Calculated properties

We ran r2SCAN+rVV10 on the band of the twist of CH2 bonded to two C (mixed with the C-C stretch of CH2 bonded to C and N; rock of CH2 bonded to C and N; the lower in wavenumber of 2 such; one mode per cell) at the reacting site after the step O-H* + SiMe3(NC4H8) → O-SiMe2(NC4H8)* + CH4 on a-SiO2 surface at a coverage of 4.1 OH/nm² (cell area 1.5 nm²) (remark: one small patch, and a learned potential made the glass; the product may have lower forms) and found that its contrib. of named motion to band is 22 %.

When Mg and Si co-doped wurtzite AlN (8.33% and 8.33% of cation sites, respectively) ((0001) thin film, +2% epitaxial strain, one Al40Mg4Si4N48 SQS supercell, lowest unconstrained path found for ferroelectric switching of 48 f.u.) is calculated with LDA (remark: not checked against measurements), the switching barrier Eb is 76.7 meV per formula unit.

We ran r2SCAN on Ti-decorated Σ3 (112)[1-10] coherent twin boundary of bcc W (dopant on W site, 2.71 dopant atoms/nm²) (remark: the solute's site lies off the boundary plane) and found that its nearest-neighbour Ti–W spacing (minimum) is 2.77 angstrom, its Ti solute Bader net charge is 1.29 e and its extra boundary-normal displacement of the grains compared with the clean boundary (positive = expansion) is 0.00 angstrom.

We ran HSE06 on r2SCAN geometries on an H atom (neighbours Ga at 1.75 Å (which has 4 O), In at 1.77 Å (4 O); nearest O at 2.40 and 2.52 Å) at interstitial H (charge -1; as H on metal; nearest metals Ga at 1.7 Å, In at 1.8 Å, Zn at 3.0 Å, In at 3.0 Å and Zn at 3.1 Å) in amorphous In-Ga-Zn oxide (In:Ga:Zn = 2:1:2) (remark: such values missed their lab check, which had only other elements; a learned potential made the glass; usually not the lowest form at this charge; includes a lasting rearrangement of the glass) and found that its ²H quadrupole coupling constant C_Q is 0.087 MHz and its EFG asymmetry parameter η is 0.14.

We ran RPBE//rev-vdW-DF2 on Rh(C2H4)2(acetylacetonate) adsorbed on the Rh(111) surface pre-covered by 10.2 O atoms per nm² (1.57 nm² cell, acac: acetylacetonate) (remark: the same calculation in rev-vdW-DF2 missed its lab check on clean surfaces; includes a transfer of charge that depends on the cell, and is probably overstated) and found that its adsorption energy, with more negative values meaning stronger binding is 0.43 eV.

We ran r2SCAN on interstitial H in amorphous SnO2 (charge -1, as a hydroxyl whose O is bonded to Sn at 2.05 Å, Sn at 2.11 Å, with the next O 1.89 Å from H) (remark: a learned potential made the glass; this method's wavenumbers just missed their lab check) and found that its O-H stretching vibration wavenumber without anharmonic correction is 3332 cm⁻¹, its length of the O–H bond is 0.986 angstrom and its QB(H) is 0.63 e.

We ran r2SCAN+rVV10 on free-standing GaN(110) film, zinc blende (F-43m), 10 cation layers (planes indexed in a 4.5 × 4.5 × 4.5 Å lattice, (2×2) surface mesh, loading of 3 H2O/57 Å² on each face) (remark: not checked against measurements) and found that its average bond distance in metal layer 1 counting inward from the surface (mean of top and bottom) is 1.938 angstrom, its average bond distance in metal layer 2 counting inward from the surface (mean of top and bottom) is 1.936 angstrom, its average bond distance in metal layer 3 counting inward from the surface (mean of top and bottom) is 1.951 angstrom, its average bond distance in metal layer 4 counting inward from the surface (mean of top and bottom) is 1.948 angstrom and its average bond distance in metal layer 5 counting inward from the surface (mean of top and bottom) is 1.949 angstrom.

We ran PBEsol on r2SCAN geometries on the Mg(i) defect in TiSi2 (Cmcm) (remark: not checked against measurements; it pushes an atom of Si off its site) and found that its E_sol(Mg) vs. bulk Mg is 4.99 eV.

We ran HSE06 on the Au(i) defect in ZnTe (F-43m) and found that its Au–Zn nearest-neighbour bond length for charge +1 is 2.60 angstrom, its Au–Zn nearest-neighbour bond length for charge 0 is 2.66 angstrom and its Au–Zn nearest-neighbour bond length for charge -1 is 2.56 angstrom.

When an O atom (bonded to 4 In at 2.10 to 2.61 Å) in non-crystalline In-Zn oxide of metal composition In:Zn = 2:1 (sample 8, generated by quenching, no defect introduced) is calculated with LAK on r2SCAN geometries (remark: such values missed their lab check; a learned potential made the glass), the electric quadrupole coupling constant C_Q of the O-17 nucleus is -1.70 MHz.

We ran ωB97M-V//ωB97X-D3(BJ) on the gas-phase dissociation TiCl3(dmae)⁻ → TiCl2(dmae)⁻ + Cl (dmae: 2-dimethylaminoethoxo) (remark: not checked against measurements; far from the other functionals) and found that its fragmentation energy at 0 K is 4.79 eV.

When a C atom (bonded to 3 H and Ga; one of 3 alike) of intact adsorbed GaMe3 on bare Ge(100), with buckled dimers (p(2×2)) (coverage 0.78 per nm²) is calculated with r2SCAN ΔSCF on r2SCAN+rVV10 geometries (remark: its lab check passed, but had no case like this; at best metastable, as a reacted form is lower), the EB(C 1s) (adsorbate-free surface E_vac = 0, calibrated to one experimental line) is 287.39 eV.

When an uncharged 180° domain wall in an SnS-type monolayer of PbGeTe2 (Ge and Te above, Pb and Te below) (started on a row with a lower metal, two walls per 6 cells) is calculated with LDA (remark: not checked against measurements; the wall may be at a saddle, and functionals differ widely), the domain-wall energy per unit length (negative when stripes are favoured) is 24.71 meV/Å and the maximum polar displacement within a domain as a fraction of the single-domain value is 0.95.

We ran LAK on r2SCAN geometries on a Zn atom (bonded to 4 O at 1.89 to 1.98 Å) in non-crystalline In-Zn oxide of metal composition In:Zn = 1:1 (sample 7, generated by quenching, no defect introduced) (remark: such values missed their lab check; a learned potential made the glass; the sign means little, as η is near 1) and found that its nuclear quadrupole coupling constant C_Q of ⁶⁷Zn is -13.2 MHz.

When thermal ALD of Ti5Si3 on Si/Ti-terminated Ti5Si3(0001) from Ti(C6H6)2, then Si3H8 (doses: 10 Pa for 2 s then 100 Pa for 10 s, with 5 s purges) is calculated with a mean-field microkinetic model on r2SCAN+rVV10//rev-vdW-DF2 (worse than guessing on published processes) (remark: this model missed its lab check; growth from the precursor alone may be false; the model has no sink for the precursor's carbon, so any that stays limits growth; no growth of Ti5Si3; that may be false, as this functional puts deposition too far uphill; the lack of growth may be false, as a ligand can't leave in the model), the net GPC (Si, 100 °C) is 0.00 atoms/nm², the net GPC (Ti, 100 °C) is 0.00 atoms/nm², the net GPC (Si, 200 °C) is 0.21 atoms/nm² and the net GPC (Ti, 200 °C) is 0.10 atoms/nm².

When SiH3SiH2SiH2* → SiH3SiH2* + SiH2* on Co/Si-terminated CoSi2(110) is calculated with harmonic transition-state theory on r2SCAN+rVV10//rev-vdW-DF2 (remark: the same calculation in rev-vdW-DF2 missed its lab check on barriers; a bond is so stretched that an adsorbate may be little more than its pieces; the barrier may be far too high, as the path may not begin at the reactant's lowest pose), the 200 °C forward rate constant, log10(k/s⁻¹) is 2.7, the 300 °C forward rate constant, log10(k/s⁻¹) is 4.5, the 400 °C forward rate constant, log10(k/s⁻¹) is 5.8 and the log10(k_rev/s⁻¹) at 300 °C, per site at unit coverages is 0.3.

We ran r2SCAN with semicore states on a Ga atom (bonded to 4 O at 1.83 to 1.92 Å) in non-crystalline In-Ga oxide of metal composition In:Ga = 1:5 (sample 7, generated by quenching, no defect introduced) (remark: such values missed their lab check; a learned potential made the glass) and found that its quadrupole interaction constant C_Q of the ⁷¹Ga nucleus is 21.3 MHz.

When C on Si's site with added H near the interface of nitrided SiO2 on 4H-SiC(11-20) (interface 1, depth 2.3 Å on the 4H-SiC side) is calculated with r2SCAN (remark: one site in one model; not checked against measurements), the binding energy (positive if bound) relative to interstitial H 6.8 Å into the 4H-SiC, Fermi level at the CBM of 4H-SiC is 1.95 eV.

We ran RPBE//r2SCAN+rVV10 on the reaction Si-H* + Cu(hfac)(vtms) → Si-Cu(vtms)* + Hhfac (ligand exchange on a hydrogen-ended surface; vtms = vinyltrimethylsilane) on Si(100)-(2×1), with one H on each dimer atom (1.18 nm² cell) (remark: not checked against measurements) and found that its reactant adsorption energy (negative if bound) is 0.49 eV, its reaction energy with reactants and products at infinite separation is 0.88 eV, its ΔE_rxn (separated reactants → separated products, best site found) is 0.84 eV, its reaction energy ΔEr before product desorption, referenced to the separated reactants is 1.69 eV and its volatile by-product desorption energy is -0.81 eV.

We ran RPBE on rescaled r2SCAN geometries on a free-standing 0.77 nm diameter [100] nanowire of Pt2Si (I4/mmm) (12 atoms per repeat, as Pt8Si4, 300 K, current along the wire) (remark: not checked against measurements) and found that its G_ball is 1.90 G₀, its ballistic conductance per unit cross-sectional area is 0.306 ×10¹⁵ S/m², its ballistic conductance per unit area relative to bulk is 0.625 and its fraction of bulk conductivity at the same constant scattering time is 0.136.

When an O atom (bonded to 2 In and 2 Ga; 3.17 Å from the defect) at an O vacancy (charge +2; the missing O was bonded to 2 In, 1 Ga and 1 Zn; nearest metals In at 2.1 Å, Ga at 2.4 Å, In at 2.7 Å, Zn at 2.7 Å and In at 3.5 Å) in amorphous 2:1:1 indium-gallium-zinc oxide is calculated with r2SCAN (remark: not checked against measurements; a learned potential made the glass; without the cell's charged background, about 0.2 eV higher per unit of positive charge; with the core hole its sign may differ), the initial-state O 1s binding energy relative to the average for oxygen in the defect-free film is 0.48 eV and the initial-state oxygen 1s core-electron binding energy minus that of the same atom without the defect is 0.19 eV.

When the F(i)–La(Zr) complex in monoclinic ZrO2 (P2_1/c) (charge -2, atom: F with 3 Zr at 2.25 to 2.81 Å, 8 O at 2.38 to 2.87 Å and 1 La at 2.48 Å, part of the defect) is calculated with r2SCAN ΔSCF (remark: such values missed their lab check, which had only other elements), the F 1s binding energy minus that of fluorine substituting for oxygen in charge state +1 is -1.87 eV, the initial-state contribution to the F 1s core-level shift relative to substitutional F on the O site in charge state +1 is -1.71 eV and the final-state relaxation contribution to the F 1s BE shift (reference: F on the O sublattice at charge +1) is -0.16 eV.

When the Ag(Ge) defect in rutile GeO2 (P4_2/mnm) (charge -1, spin 1, about D2h symmetry, nucleus: Ge with 6 O at 1.82 to 1.93 Å, 2.91 Å from the atom with the most spin, mean of 2 alike) is calculated with HSE06, the e²qQ/h of ⁷³Ge is -29.9 MHz, the EFG asymmetry parameter η is 0.17, the local spin population from Voronoi analysis is -0.002 electrons, the s contribution to the site's PAW-sphere spin magnetisation is -0.003 electrons and the local p-channel spin population (PAW-sphere projection) is -0.001 electrons.

We ran LDA on PBEsol geometries on randomly distributed Sn_Ir substitutional defects in Ir (Fm-3m) (2.9 for every 100 atomic sites of the perfect crystal) and found that its Fermi-level DOS per atom is 0.88 states/(eV atom).

When the dissociation of N(CH3)2* into CH3NCH2* and H* on the Si-terminated Mo3Si(110) surface precovered with 11.8 Si atoms/nm² (surface cell area 1.35 nm²) is calculated with rev-vdW-DF2 (remark: this method missed its lab check on clean surfaces' barriers; the surface itself rearranges; the barrier may be too low, as DFT didn't follow the whole path), the energy barrier for the surface reaction from the adsorbed initial state is 1.50 eV and the ETS − E(separately adsorbed products) is 1.45 eV.

When an unsupported (010) thin film of polar orthorhombic HfO2 (space group Pmn21) with a thickness of 6 metal-atom layers (planes indexed using lattice constants 3.4, 5.1, 3.8 Å, after adsorption of 1 H2O on each face of the 26 Å² cell) is calculated with LDA on r2SCAN+rVV10 geometries (remark: the same calculation in r2SCAN+rVV10 missed its lab check), the surface energy σ (mean of both faces, relative to the crystal and free H2O at 0 K) is 0.32 J m-2 and the adsorption energy per H2O relative to the bare film (negative if favorable) is -1.554 eV.

We ran PBE0-D3(BJ)//ωB97X-D3(BJ) on the gas-phase reaction Ru(C2H5)Cp(CO)2 + Si(CH3)(OSiH3)3 → Ru(CH3)Cp(CO)2 + Si(OSiH3)3(CH2CH3) (second reactant: a molecular model of a methyl; surface modeled: a low-k organosilicate) (remark: not checked against measurements) and found that its ΔH_rxn at 298 K is 6.1 kJ mol⁻¹.

When ferromagnetic Co(0001) with subsurface interstitial C (2.1 × 10¹⁴ C atoms/cm², most stable position in the 2.15–4.3 Å depth range) is calculated with RPBE on rescaled rev-vdW-DF2 geometries (remark: the same calculation in rev-vdW-DF2 missed its lab check on pure metals), the ΔE_abs of C vs. gas-phase CH4 − 2 H2 (negative = exothermic) is 2.32 eV and the energy relative to adsorbed C is 0.05 eV.

When an O atom (bonded to 3 In and 1 Ga; 3.89 Å from the defect) at an O vacancy holding one H (charge +1; as H on metal; the missing O was bonded to 3 In and 1 Ga; nearest metals In at 2.0 Å, In at 2.1 Å, Ga at 2.1 Å, In at 2.7 Å and Ga at 3.7 Å) in non-crystalline In-Ga oxide of metal composition In:Ga = 3:1 is calculated with LAK on r2SCAN geometries (remark: such values missed their lab check; a learned potential made the glass), the electric quadrupole coupling constant C_Q of the O-17 nucleus is 1.45 MHz.

We ran ωB97M-V/SMD//B3LYP-D4 with 12 explicit outer waters on the reaction [Ru(C2H3O2)(H2O)5]⁺(aq) ⇌ [Ru(C2H3O2)(OH)(H2O)4](aq) + H⁺(aq) (ligand, in any protonation state: acetate) (remark: this method missed its lab check; the method's mean absolute error on like measurements is 1.6 log units) and found that its dissociation constant (pKa, 25 °C) is 9.8 and its standard reaction Gibbs energy at 25 °C is 55.9 kJ mol⁻¹.

When initially bare ZrN(100), after adsorbing 28.6 F per nm² (0.84 nm² cell) is calculated with r2SCAN+rVV10 (remark: a rebuilt layer, which a real surface needn't reach; its electronic state is in doubt; the slab may be too thin), the avg. Bader partial charge, added F on 2 Zr is -0.75 e and the d(F-Zr), mean for added F bonded to 2 Zr is 2.123 angstrom.

When a Ga atom (bonded to 4 O and 1 H; to 4 O without the defect; 1.79 Å from the defect) at interstitial H (charge -1; as H on metal; nearest metals Zn at 1.6 Å, Ga at 1.8 Å, In at 3.1 Å, In at 3.3 Å and In at 3.3 Å) in amorphous In-Ga-Zn oxide (In:Ga:Zn = 3:1:1) is calculated with HSE06 on r2SCAN geometries (remark: such values missed their lab check; a learned potential made the glass; usually not the lowest form at this charge), the quadrupole interaction constant C_Q of the ⁷¹Ga nucleus is 16.0 MHz.